DFT results

Task: estimate the PET-OMAD-S (machine-learned potential) result for WSeTe [Pnma] (remark: doubtful: it includes the strain energy of another functional's geometry).
Answer: energy relative to the ordered Pnnm structure 2.031 meV atom⁻¹